{"compound": "Si(111)-(2×2) adatom and rest-atom structure, clean", "system": "etch step CH3F(g) → CH3 (on 1 Si) + F (on 1 Si) (CH3F breaking its C-F bond), 1.54 nm² cell", "method": "HSE06-D3(BJ)//r2SCAN+rVV10", "remark": "not checked against measurements", "activation barrier (from the adsorbed state) [eV]": 0.67, "transition-state energy (relative to the separated reactants) [eV]": 0.41, "reverse barrier [eV]": 4.32, "overall barrier (largest rise from any state to a later one) [eV]": 0.67}
{"compound": "alpha-Al2O3", "space_group": "R-3c", "system": "La on Al's site next to Zr on Al's site, charge 0, spin 1/2, about C3 symmetry, nucleus: O with 3 Al at 1.83 to 1.98 Å and 1 Zr at 2.08 Å, 2.08 Å from the atom with the most spin, mean of 3 alike", "method": "hybrid DFT (HSE06)", "isotropic ¹⁷O hyperfine coupling a [MHz]": 0.43, "axial ¹⁷O hyperfine coupling b (A∥ = a + 2b) [MHz]": -2.71, "quadrupole coupling eQVzz/h of ¹⁷O [MHz]": 2.69, "field-gradient asymmetry η": 0.88, "net spin on the atom (in its Voronoi cell) [electrons]": 0.032, "net p spin on the atom (in its PAW sphere) [electrons]": 0.006}
{"compound": "Langmuir–Hinshelwood step SiH4* + Cl* → SiH3* + HCl* on Cl-precovered (9.1 Cl per nm²), Si-terminated NbSi2(10-12)", "system": "1.53 nm² cell", "method": "r2SCAN+rVV10//rev-vdW-DF2", "remark": "the same calculation in rev-vdW-DF2 missed its lab check on clean surfaces' barriers; the surface itself rearranges; an adsorbed state may be short-lived; the layer rearranges into a higher form than its reference, and a lower one may exist; the layer has a lower arrangement that the search missed; the barrier may be too high, as the path starts above the reactants' lowest state; the search may have missed a lower arrangement of the layer; may include a further rebuilding of the surface", "activation barrier from the separately adsorbed reactants [eV]": 3.22}
{"compound": "bare WC(0001), ending in W", "system": "ordered monolayer of the phosphonic acid C10H6F17O3P (R-PO(OH)2 → RPO3H* + ½ H2, R = 1H,1H,2H,2H-perfluorodecyl), 2.73 molecules per nm², 1 per cell", "method": "rev-vdW-DF2", "number of gauche bonds in the tails [per cell]": 0, "mean number of bonds to the surface [per molecule]": 3, "mean bond length from the molecule's O to the surface's W [Å]": 2.27}
{"compound": "α-quartz SiO2(0001) with 9.7 geminal silanols per nm², after adding 2.8 HCl per nm²", "system": "one impact of a neutral 50 eV Ar atom, incident along the normal, on a line that passes 1.88 Å from Cl 2.1 Å above the top and 0.48 Å from H 0.6 Å above the top, slab at 0 K, at the moment of the greatest force on the projectile", "method": "PBEsol on r2SCAN geometries", "remark": "not checked against measurements; one trajectory, not a mean", "potential energy (relative to the slab at rest and the projectile far away) [eV]": 14.23}
{"compound": "GaAl3P4", "space_group": "P-43m", "system": "tungsten interstitial (W_i), an ordered alloy", "method": "r2SCAN with HSE06 band edges", "remark": "a lower state may be missing; spin-orbit coupling matters here, and is left out; less sure for a partly filled d or f shell", "transition level above valence band (+2/+1) [eV]": 0.67, "transition level below conduction band (+2/+1) [eV]": 1.64, "transition level above valence band (+1/0) [eV]": 1.27, "transition level below conduction band (+1/0) [eV]": 1.04}
{"compound": "bare Au(111) surface", "system": "ordered monolayer of the alcohol C10H5F17O (R-OH → RO* + ½ H2, R = 1H,1H,2H,2H-perfluorodecyl), 2.75 molecules per nm², 1 per cell", "method": "r2SCAN+rVV10 on rev-vdW-DF2 geometries", "remark": "this kind of calculation missed its lab check; such changes were mostly too negative; without the herringbone reconstruction", "change in work function on coating [eV]": 0.66}
{"compound": "baddeleyite (zirconium dioxide)", "system": "fluorine–silicon complex (F_O–Si_Zr), charge -1, on the O site with 4 Zr at 2.15 to 2.27 Å", "method": "DFT (r2SCAN)", "remark": "such values missed their lab check", "initial-state O 1s binding-energy shift from the perfect crystal (one atom 2.2 Å from the defect's centre) [eV]": 0.10, "initial-state O 1s binding-energy shift from the perfect crystal (one atom 2.5 Å from the defect's centre, the lower in value of 2 sorts there) [eV]": -0.67, "initial-state O 1s binding-energy shift from the perfect crystal (one atom 2.5 Å from the defect's centre, the higher in value of 2 sorts there) [eV]": -0.56, "initial-state O 1s binding-energy shift from the perfect crystal (one atom 2.6 Å from the defect's centre) [eV]": -0.04, "initial-state O 1s binding-energy shift from the perfect crystal (one atom 3.0 Å from the defect's centre) [eV]": 0.11, "initial-state O 1s binding-energy shift from the perfect crystal (one atom 3.2 Å from the defect's centre, the lower in value of 2 sorts there) [eV]": -0.71}
{"compound": "missing oxygen atom near the interface of o-Hf0.5Zr0.5O2(100) on a-Al2O3", "system": "2.1 Å into the orthorhombic Hf0.5Zr0.5O2 from interface 1, total charge +1, reaction: H in the O vacancy → the vacancy + H on a nearby anion", "method": "r2SCAN + transition-state theory with a kT/h prefactor", "remark": "one path at one site in one model; not checked against measurements", "log10 of the zero-point-corrected forward rate per second (at 125 °C)": -26.4, "log10 of the zero-point-corrected forward rate per second (at 400 °C)": -10.1}
{"compound": "silyl-transfer reaction GeH4 + SiHCl3 → GeH3SiCl3 + H2 in the gas phase", "method": "ωB97X-D3(BJ)", "Ge-Si distance (new bond in the first product) [Å]": 2.35, "Ge-Si Mayer bond order (new bond in the first product)": 0.97, "Hirshfeld charge on the Ge in the first product [e]": 0.19, "H-H distance (new bond in the second product) [Å]": 0.76, "H-H Mayer bond order (new bond in the second product)": 1.00}
{"compound": "In2O3 (Ia-3) with Br on 1.04% of the O sites (4.8×10²⁰ cm⁻³)", "system": "periodic array of neutral dopants, at the undoped r2SCAN lattice, no spin-orbit coupling", "method": "TASK on r2SCAN geometries", "remark": "the same calculation in HSE06 missed its lab check", "calculated change in the band gap (undoped host with as many electrons in jellium) [eV]": -0.025, "rise of the absorption edge (undoped host with as many electrons in jellium) [eV]": 0.746, "optical effective mass (undoped host with as many electrons in jellium) [m_e]": 0.344, "unscreened plasma energy (undoped host with as many electrons in jellium) [eV]": 1.38}
{"compound": "the reaction Rh(hfac)(CO)2(g) + 1/2 N2H4(g) → Rh(s) + 2 CF3CHO(g) + HCN(g) + 2 CO(g)", "system": "hfac: hexafluoroacetylacetonate", "method": "optB88-vdW//rev-vdW-DF2", "remark": "this method missed its lab check, putting depositions too far uphill", "electronic reaction energy [eV]": 3.19, "reaction free energy with each gas at 1 bar (200 °C) [eV]": 0.05, "reaction free energy with each gas at 1 bar (300 °C) [eV]": -0.54, "reaction free energy with each gas at 1 bar (400 °C) [eV]": -1.11}
{"compound": "Zn_3 on clean rutile TiO2(110)", "system": "lowest form found, unreacted with the surface", "method": "DFT (PBEsol)", "remark": "the same calculation in r2SCAN+rVV10 missed its lab check; depends on the slab's thickness; the flat form isn't level", "binding energy per atom against isolated adatoms (positive if bound) [eV]": 0.71, "energy to detach one atom as an isolated adatom [eV]": 1.08, "energy per atom relative to the bulk metal [eV]": 0.62, "binding energy per atom against free atoms (positive if bound) [eV]": 0.97}
{"compound": "amorphous Ga2O3 (a-Ga2O3)", "system": "Ga atom (bonded to 4 O; 3.36 Å from the defect) at interstitial H (charge -1; as a hydroxyl; nearest metals Ga at 2.4 Å, Ga at 2.6 Å, Ga at 3.0 Å, Ga at 3.4 Å and Ga at 3.4 Å)", "method": "DFT (r2SCAN)", "remark": "such values missed their lab check; a learned potential made the glass; metals trap two of the electrons; includes a lasting rearrangement of the glass", "quadrupole coupling C_Q of ⁷¹Ga [MHz]": -10.6, "field-gradient asymmetry η": 0.09}
{"compound": "8-formula-unit KTaO3 perovskite supercell with 6 Na substituted for K", "system": "one quasi-random cell, stress-free, space group P42mc", "method": "HSE06 on r2SCAN+rVV10 geometries", "remark": "not checked against measurements", "calculated band gap [eV]": 3.90}
{"compound": "bare GaN(10-10)", "system": "ordered monolayer of the carboxylic acid C12H24O3 (R-COOH → RCOO* + H*, R = 11-hydroxyundecyl, H* on a surface anion), 4.06 molecules per nm², 2 per cell", "method": "optB88-vdW on rev-vdW-DF2 geometries", "remark": "this kind of calculation missed its lab check; such changes were mostly too negative", "change in work function on coating (the step in the vacuum level, with no band bending) [eV]": -0.22}
{"compound": "AlN(10-10), with one F on each top Al and one H on each top N", "system": "recoil ejection of H from the surface, kick along the outward normal to the H atom, which has 1 H-N bond to the surface and lies 0.64 Å below the highest atom, 0.93 nm² cell at 0 K", "method": "PBEsol on r2SCAN geometries", "remark": "not checked against measurements", "frozen-atom removal energy (to take neutral H far away with every atom frozen) [eV]": 5.41}
{"compound": "RuAl", "space_group": "Pm-3m", "system": "in tension along [210], other stresses relaxed", "method": "DFT (PBEsol)", "true tensile stress (at 1% tensile strain) [GPa]": 2.65, "true tensile stress (at 2.5% tensile strain) [GPa]": 6.40, "true tensile stress (at 5% tensile strain) [GPa]": 12.0, "true tensile stress (at 7.5% tensile strain) [GPa]": 16.9, "true tensile stress (at 10% tensile strain) [GPa]": 21.0, "true tensile stress (at 12.5% tensile strain) [GPa]": 24.4}
{"compound": "bare Mo(110)", "system": "intact adsorbed SiH3(NEt2), coverage 0.89 per nm²", "method": "r2SCAN on r2SCAN+rVV10 geometries", "remark": "at best metastable, as a reacted form is lower", "work function with the adsorbate [eV]": 3.81}
{"compound": "SiH2Cl* on CO-precovered Si-terminated t-MoSi2(112) (9.7 CO per nm²)", "system": "1.24 nm² cell", "method": "rev-vdW-DF2", "remark": "the surface itself rearranges; the layer rearranges into a lower form than its reference; an adsorbed state may be short-lived; the layer has a lower arrangement that the search missed; may include a further rebuilding of the surface", "net Bader charge on the adsorbate [e]": 0.06, "work function change on adsorption [eV]": -0.28, "highest harmonic wavenumber of the adsorbate [cm-1]": 2193}
{"compound": "Ge4Se3S", "space_group": "P-1", "system": "substitutional iodine impurity at the sulfur site (I_S), an ordered alloy", "method": "r2SCAN+rVV10 with HSE06 band edges", "remark": "a further charge may be stable; this method missed its lab check", "highest stable charge [e]": 1, "lowest stable charge [e]": 0.00}
{"compound": "IrF on B/Ir(111) at an B precoverage of 23.3 atoms/nm²", "system": "1.03 nm² cell", "method": "optB88-vdW//rev-vdW-DF2", "remark": "the same calculation in rev-vdW-DF2 missed its lab check on clean surfaces; the surface itself rearranges; the search may have missed a lower arrangement of the layer", "formation energy (against Ir(s), HF(g) and H2(g)) [eV]": -0.63, "change in adsorption energy from the clean surface (positive if weaker) [eV]": -1.21}
{"compound": "monoclinic hafnia", "system": "lanthanum–lithium complex (La_Hf–Li_i), charge +2, spin 1, about C1 symmetry, nucleus: O with 1 Li at 2.03 Å, 2 Hf at 2.08 to 2.30 Å, 1 O at 2.22 Å and 1 La at 2.38 Å, with the most spin", "method": "PBEsol on HSE06 geometries", "isotropic ¹⁷O hyperfine coupling a [MHz]": -21.2, "axial ¹⁷O hyperfine coupling b (A∥ = a + 2b) [MHz]": -33.5, "quadrupole coupling eQVzz/h of ¹⁷O [MHz]": -6.54, "net spin on the atom (in its Voronoi cell) [electrons]": 0.435}
{"compound": "alpha-germanium", "system": "mercury at a substitutional site (Hg_Ge), at the measured lattice, charge -1, spin 1/2, about Cs symmetry, nucleus: Ge with 3 Ge at 2.42 to 2.45 Å and 1 Hg at 2.51 Å, 4.1 Å from the atom with the most spin, mean of 2 alike", "method": "r2SCAN on HSE06 geometries", "remark": "probably depends on the cell's size; sensitive to the k-mesh; the isotropic part lacks core polarization", "isotropic ⁷³Ge hyperfine coupling a [MHz]": -5.47, "axial ⁷³Ge hyperfine coupling b (A∥ = a + 2b) [MHz]": -2.24}